According to DFT (PBEsol), a neutral V_{O} center (site 2 of 4) in monoclinic HfSi3O8 [C2] (24-atom cell) has a mean radial displacement of the defect's first coordination shell (positive outward) of -0.347 Å and a largest displacement of a host atom of 0.590 Å. According to PBE+D3(BJ), a neutral V_{Se} center (site 3 of 5) in trigonal Hf3SSe5 [P3m1] (63-atom cell) has a mean radial displacement of the defect's first coordination shell (positive outward) of 0.330 Å and a largest displacement of a host atom of 0.337 Å. According to DFT (PBEsol), a neutral V_{Al} center in cubic MoAl12 [Im-3] (26-atom cell) has a mean radial displacement of the defect's first coordination shell (positive outward) of -0.029 Å and a largest displacement of a host atom of 0.267 Å. According to r²SCAN+D3(BJ), a neutral V_{Sn} center in trigonal HfZrSnSe6 [P3m1] (36-atom cell) has a mean radial displacement of the defect's first coordination shell (positive outward) of -0.081 Å and a largest displacement of a host atom of 0.087 Å. At the DFT (PBEsol) level, a neutral V_{Nb} center in zircon-type BNbO4 (36-atom cell) shows a mean radial displacement of the defect's first coordination shell (positive outward) of 0.098 Å and a largest displacement of a host atom of 0.105 Å. At the r2SCAN meta-GGA level, a neutral V_{Ga} center (next to 4 N) in trigonal Ga2NP [P3m1] (32-atom cell) shows a mean radial displacement of the defect's first coordination shell (positive outward) of 0.228 Å and a largest displacement of a host atom of 0.256 Å. At the rev-vdW-DF2 level, a neutral Sb_{Te} center (site 7 of 7) in trigonal GeBiSb3Te7 [P3m1] (36-atom cell) shows a mean radial displacement of the defect's first coordination shell (positive outward) of -0.115 Å and a largest displacement of a host atom of 0.119 Å. According to r²SCAN+D3(BJ), a neutral V_{Se} center (site 1 of 2) in monoclinic Hf2SSe2Te [Pm] (24-atom cell) has a mean radial displacement of the defect's first coordination shell (positive outward) of 0.360 Å and a largest displacement of a host atom of 0.373 Å. At the r2SCAN meta-GGA level, a neutral As_{P} center (site 2 of 2) in rhombohedral In7P2As5 [R3m] (42-atom cell) shows a mean radial displacement of the defect's first coordination shell (positive outward) of 0.060 Å and a largest displacement of a host atom of 0.062 Å. According to DFT (PBE), a neutral O vacancy (site 2 of 4) in RhIr3O8 [P2/m] (24-atom cell) has a mean radial displacement of the defect's first coordination shell (positive outward) of -0.074 Å and a largest displacement of a host atom of 0.086 Å. According to DFT (PBEsol), a neutral S vacancy (site 1 of 2) in Zn6S2Se3Te [P3m1] (36-atom cell) has a mean radial displacement of the defect's first coordination shell (positive outward) of -0.201 Å and a largest displacement of a host atom of 0.726 Å. According to r2SCAN meta-GGA, a neutral Ge vacancy in HfGeO4 [C2/c] (24-atom cell) has a mean radial displacement of the defect's first coordination shell (positive outward) of 0.121 Å and a largest displacement of a host atom of 0.130 Å. According to DFT (PBE), a neutral V_{Sc} center in monoclinic ScTaO4 [C2/c] (24-atom cell) has a mean radial displacement of the defect's first coordination shell (positive outward) of 0.157 Å and a largest displacement of a host atom of 0.315 Å. According to r2SCAN meta-GGA, a neutral Si_{C} center (site 3 of 3) in monoclinic SnSi5C6 [C2] (36-atom cell) has a mean radial displacement of the defect's first coordination shell (positive outward) of 0.254 Å and a largest displacement of a host atom of 0.265 Å. At the DFT (PBEsol) level, a neutral V_{Si} center (site 4 of 4) in monoclinic GeSi2N4 [Pm] (28-atom cell) shows a mean radial displacement of the defect's first coordination shell (positive outward) of 0.069 Å and a largest displacement of a host atom of 0.202 Å. According to DFT (PBEsol), a neutral V_{Zr} center in monoclinic ordered Hf0.5Zr0.5O2 [P2_1/c] (36-atom cell) has a mean radial displacement of the defect's first coordination shell (positive outward) of 0.167 Å and a largest displacement of a host atom of 0.406 Å.